{"formula": "Zr2Pt2SiGe3", "sg": "#25", "xc": "PBE", "remark": "doubtful: it includes the strain energy of another functional's geometry", "E_mix (ref. ZrPtSi2 and ZrPtGe2, both Pmma) [meV/atom]": 4.459}